Formula, System, Theory, Remark, Interlayer binding energy (in AbC BcA stacking) [meV/Å²]
SnSSe (Se-Sn-S from the bottom) on PtSe2 bilayer as its top layer slides from the AbC AbC into the AbC BcA stacking, "stacking notation starts at the bottom, capitals mark anions, common in-plane lattice imposed on the layers", DFT-LDA, not checked against measurements; the LDA lacks long-range dispersion, 15.34